{"formula": "TiTeSe4", "sg": "C2/m", "xc": "optB86b-vdW", "total magnetic moment per atom [μB/atom]": 0.00}
{"formula": "HfO2: polar orthorhombic HfO2 with 1 C, 1 Ti and 1 H added, and 1 Hf removed, in charge state +1, structure 538b18", "xc": "PBEsol", "relative energy (starting structure = 0) [eV]": -2.08}
{"formula": "Sc4Al8H", "sg": "Amm2", "xc": "DFT-r2SCAN", "V/N [Å^3/atom]": 16.8}
{"formula": "NbSiAs", "sg": "P4/nmm", "case": "(001) surface", "xc": "r²SCAN+rVV10", "work function φ [eV]": 5.20}
{"formula": "AcRh2B2", "sg": "Fddd", "xc": "DFT-r2SCAN", "ρ [g/cc]": 9.58, "atomization energy per atom [eV per atom]": 6.05, "density of states at the Fermi energy [per eV per atom]": 0.352}
{"formula": "10-µm-thick diamond-cubic carbon drift layer doped at 8×10¹⁵ cm⁻³", "xc": "DFT-PBEsol", "energy of formation from the binary constituents [meV per atom]": 0.0}
{"formula": "Si4BC4P", "sg": "P3m1", "xc": "DFT-r2SCAN", "E_form [eV per atom]": -0.28}
{"formula": "ZrNiCu2As2", "sg": "P-3m1", "xc": "DFT-r2SCAN", "E_form [eV per atom]": -0.35}
{"formula": "lanarkite-type Pb2MoO5", "xc": "DFT-r2SCAN", "ρ [g/cc]": 7.01, "energy relative to the most stable decomposition products [meV per atom]": -4, "atomization energy per atom [eV per atom]": 4.98, "experimental value": "density 7.1 g/cm³ (single crystal)"}
{"formula": "Y10Mg11Ga12O44", "sg": "P-1", "xc": "DFT-r2SCAN", "V/N [Å^3/atom]": 12.1}
{"formula": "LuOI", "sg": "P4/nmm", "xc": "r²SCAN+D4", "ρ [g/cc]": 7.67, "energy relative to the most stable decomposition products [meV per atom]": -80}
{"formula": "LuSeI", "sg": "Pmmn", "xc": "vdW-DF3-opt2", "E_form [eV per atom]": -1.61}
{"formula": "RbLaPt4", "sg": "F-43m", "xc": "r²SCAN+rVV10", "total magnetic moment per atom [μB/atom]": 0.00}
{"formula": "Ir Σ5(310) GB with Y", "xc": "DFT-PBE", "EGB [J/m2]": -0.505, "energy of segregation [eV per solute]": -3.12, "segregation energy E_seg of the most weakly bound solute atom [eV]": -3.12, "grain boundary expansion [Å]": 1.19}
{"formula": "Zr3Nb2Ga4", "sg": "P6_3/mcm", "xc": "DFT-r2SCAN", "calculated energy gap [eV]": 0.00}
{"formula": "Be9Te6Se2Br2", "sg": "Cmm2", "xc": "DFT-HSE06", "calculated smallest direct gap [eV]": 2.89}
{"formula": "LiAsTeO6", "sg": "P312", "xc": "r²SCAN+rVV10", "total magnetic moment per atom [μB/atom]": 0.00}
{"formula": "RhBe", "sg": "Pm-3m", "case": "(310) face", "xc": "DFT-PBE", "surface energy γ [J/m2]": 2.38}
{"formula": "Nb2CS2", "sg": "P3m1", "xc": "r²SCAN+rVV10", "E_form [eV per atom]": -1.07}
{"formula": "Ba2AuScO6", "sg": "Fm-3m", "xc": "DFT-r2SCAN", "E_form [eV per atom]": -2.31}
{"formula": "Y2CuO2I3", "sg": "P2_1/m", "case": "no spin", "xc": "r²SCAN+rVV10", "V/N [Å^3/atom]": 24.8}
{"formula": "Ba2La6Sb7", "sg": "Fm-3m", "xc": "DFT-r2SCAN", "site magnetic moment (max.) [Bohr magnetons]": 0.03, "magnetization [T]": 0.02, "magnitude of the spin polarisation P at the Fermi energy [%]": 3, "energy gain of the FM state over the most stable alternative spin configuration [meV per magnetic atom]": 36}
{"formula": "Al5Ge2O4(AsO4)5", "sg": "P1", "xc": "DFT-r2SCAN", "ρ [g/cc]": 3.50, "energy relative to the most stable decomposition products [meV per atom]": 36, "atomization energy per atom [eV per atom]": 5.09}
{"formula": "Tl3PO4", "sg": "P6_3", "xc": "r²SCAN+rVV10", "total magnetic moment per atom [μB/atom]": 0.00}
{"formula": "Ba2PtTiO6", "sg": "Fm-3m", "case": "(110) face", "xc": "DFT-r2SCAN", "surface energy γ [J/m2]": 1.45}
{"formula": "Te2Br", "sg": "P4/nmm", "xc": "r²SCAN+rVV10", "ρ [g/cc]": 5.43, "energy relative to the most stable decomposition products [meV per atom]": 76, "atomization energy per atom [eV per atom]": 2.27, "density of states at the Fermi energy [per eV per atom]": 0.26, "experimental value": "Te2Br (Pnma): density 5.8 g/cm³ (single crystal, X-ray density, X-ray diffraction)"}
{"formula": "ordered Na0.5Li1.5O", "sg": "P-4m2", "xc": "DFT-r2SCAN", "V/N [Å^3/atom]": 9.7}
{"formula": "BaCo2Ge2", "sg": "I4/mmm", "case": "(001) face, another cut, no spin", "xc": "DFT-PBE", "surface energy γ [J/m2]": 0.90}
{"formula": "BeZr6I12", "sg": "R-3", "xc": "r²SCAN+rVV10", "total magnetic moment per atom [μB/atom]": 0.00}
{"formula": "HoCuPb", "sg": "P6_3mc", "xc": "DFT-r2SCAN", "remark": "4f moments left out", "total magnetic moment per atom [μB/atom]": 0.00}
{"formula": "ilmenite NaSbO3", "sg": "R-3", "xc": "DFT-HSE06", "calculated smallest direct gap [eV]": 4.86, "experimental value": "band gap 3.6 eV (ilmenite)"}
{"formula": "SrAgSF", "sg": "P4/nmm", "case": "(102) face", "xc": "DFT-r2SCAN", "ionization energy [eV]": 4.19}